Simulation summary

DFT (PBE) run on Pd₂GeSi (space group Pmm2) finished: calculated density = 7.716 g cm⁻³, mean nearest-neighbor separation = 2.516 Å, length of lattice vector a = 2.832 Å, length of lattice vector b = 3.754 Å, c-axis length = 6.348 Å, avg. NN distance at the Pd site (8 neighbors) = 2.637 Å
rVV10 run on Ge₂MoCrTe₆, isolated sheet, +2% uniaxial strain in its plane, at right angles to a shortest lattice vector, other dimensions held finished: total magnetic moment per atom = 0.6 Bohr magnetons per atom
DFT-LDA run on SnCu₂PAs (space group P4mm) (remark: doubtful: it includes the strain energy of another functional's geometry) finished: formation energy from the elements = 0.2 eV atom⁻¹
optB88-vdW run on HfSSe (space group P3m1) finished: stiffness matrix element C33 = 42.16 GPa, stiffness matrix element C44 = 11.21 GPa, Poisson's ratio (Voigt–Reuss–Hill average) = 0.229
RPBE run on Li₂O₃ (space group Pn3̄m) (remark: doubtful) finished: N(E) within ~0.2 eV of EF = 0.436 states/eV per atom
DFT (PBE) run on PbSb₂Te₄ (space group I4̄m2) finished: average volume per atom = 35 A^3/atom
DFT-LDA run on V₃HfSi₄ (space group Pm), on the lattice of HfTi3Si4 finished: N(E) within ~0.2 eV of EF = 0.795 states/eV per atom
DFT (PBE) run on Al₅In₃N₈ (space group Cm) finished: hole effective mass (harmonic mean over directions) = 0.621 m_e
rev-vdW-DF2 run on CdZnSSe (space group P-6m2) finished: formation energy from the elements = -0.4 eV atom⁻¹
Stillinger-Weber (force field) run on HgZnSSe (space group R3m), +2% uniaxial strain along [11-20] finished: average volume per atom = 24 A^3/atom
DFT (PBE) run on FeAu₂ScO₄ (space group P3̄m1) (remark: not the ground state) finished: calculated density = 8.592 g cm⁻³, mean nearest-neighbor separation = 2.064 Å, length of lattice vector a = 3.181 Å, c-axis length = 12.32 Å, avg. NN distance at the Fe site (6 neighbors) = 2.093 Å
PBE+U run on Cr₂Na₃SbO₆ (space group C2/m) finished: average volume per atom = 12 A^3/atom
PET-OMAD-S (machine-learned potential) run on Zr5Nb2N7 (space group C2/m) finished: average volume per atom = 11 A^3/atom
DFT-LDA run on Y₂MgGeS₆ (space group P6̄m2) finished: N(E) within ~0.2 eV of EF = 0.375 states/eV per atom
DFT (PBEsol) run on O3-NiLiO₂ finished: N(E) within ~0.2 eV of EF = 0.590 states/eV per atom, avg. Fermi velocity vF = 1.654 10⁵ m/s, spin polarization P close to the Fermi level = 99.89 %, highest spin moment of any atom = 0.736 μB
DFT-LDA run on Sn₃Ge₅ (space group P3m1) finished: N(E) within ~0.2 eV of EF = 0.141 states/eV per atom
DFT (PBEsol) run on Ga3Al2P5 (space group Imm2) finished: hole effective mass (harmonic mean over directions) = 0.263 m_e
DFT (PBEsol) run on AlScO₃ (space group R3m) (remark: without LO-TO splitting) finished: highest optical phonon frequency at Γ = 668 cm-1
DFT-LDA run on FeMgO₂ (space group Pmmm), +1% biaxial strain in the (001) plane finished: average volume per atom = 9 A^3/atom
DFT-LDA run on Ga₂PSb (space group Cm) finished: average volume per atom = 19 A^3/atom
DFT-LDA run on Ti₂N₂O (space group Cmc2₁) (remark: without LO-TO splitting) finished: highest optical phonon frequency at Γ = 900 cm-1
HSE06@PBE run on LaNaCs₂Cl₆ (space group P4/mmm), at 8 GPa finished: theoretical Eg = 5.3 eV
vdW-DF-C09 run on CuPt-ordered GaAlAs2 (space group R3m) finished: speed of sound (shear waves, polycrystal) = 3.015 km/s, Debye characteristic temperature from elastic data = 349.4 K
DFT (PBEsol) run on Pt2GeSi (space group Pmc21) finished: length of lattice vector a = 3.653 Å, length of lattice vector b = 6.023 Å, c-axis length = 5.666 Å, calculated density = 13.08 g cm⁻³, mean nearest-neighbor separation = 2.442 Å, minimum first-shell coordination distance d_min of Ge = 2.495 Å